DFT results

With r²SCAN, we obtain for Ba2TcF8 (C2/m, #12) a formation energy from the elements of -3.44 eV/atom. Calculations on LiCaMnCl5 (C2/c) with r2SCAN+U+rVV10 yield a formation energy from the elements of -2.06 eV/atom. With r²SCAN, we obtain for Y6Au2N (P21/c, #14) a formation energy from the elements of -0.89 eV/atom. Calculations on CoRh2Pt8 (C2/m, #12) with r²SCAN yield a formation energy from the elements of -0.06 eV/atom. With r2SCAN+rVV10, we obtain for C22H38F6MnN8O4P (P-1, #2) a formation energy from the elements of -0.46 eV/atom. Calculations on ScMnCu4In2 (P4/mmm, #123) with r²SCAN yield a formation energy from the elements of -0.18 eV/atom. With r²SCAN, we obtain for Ac2O2(CO3) (Cmcm) a formation energy from the elements of -3.01 eV/atom. With r²SCAN, we obtain for Ca2Pt6As (C2/m, #12) a formation energy from the elements of -0.77 eV/atom.